DFT results

With DFT (PBEsol), we obtain for orthorhombic Tl₂AgSb (Amm2) (at a pressure of 1 GPa) a density of states within about 0.2 eV of the Fermi level of 0.334 states/eV per atom and a mean Fermi velocity of 8.205 10⁵ m/s. With HSE03, we obtain for tetragonal Zr₃W₂ (I4/mmm) (+0.8% axial strain in the [001] direction) a density of states within about 0.2 eV of the Fermi level of 1.052 states/eV per atom, an energy relative to the unstrained cell of 0.234 meV/atom and a uniaxial stress, positive in tension of 0.694 GPa. With DFT (PBEsol), we obtain for tetragonal La₃RhSe₂ (I4/mmm) a density of states within about 0.2 eV of the Fermi level of 0.834 states/eV per atom, a shear modulus (Hill average) of 31.95 GPa, a Young's modulus (Hill average) of 83.50 GPa, an elastic constant C11 of 97.50 GPa, an elastic constant C12 of 66.55 GPa and an elastic constant C13 of 40.52 GPa. Calculations on Hf2TiMoN2 (Amm2) with r²SCAN+rVV10 yield a density of states within about 0.2 eV of the Fermi level of 0.483 states/eV per atom.